[SevenNet-l3i5 (machine-learned potential)] Sc2GeSe (R-3m), +2.25% shear strain between [0001] and [1-100] (remark: without LO-TO splitting): highest-frequency Γ mode without LO–TO splitting = 193 cm-1
[r²SCAN] tetragonal Mg2CdZnO4 (P-4m2, no. 115), uniaxial strain ε = -0.5% along [001] (remark: without LO-TO splitting): highest-frequency Γ mode without LO–TO splitting = 627 cm-1
[PBEsol] orthorhombic HfSn3Zr4N2 (Fmmm, no. 69) (remark: without LO-TO splitting): highest-frequency Γ mode without LO–TO splitting = 568 cm-1
[PET-OMAD-S (machine-learned potential)] trigonal RbNaPdC2 (P3m1, no. 156) (remark: without LO-TO splitting): highest-frequency Γ mode without LO–TO splitting = 1824 cm-1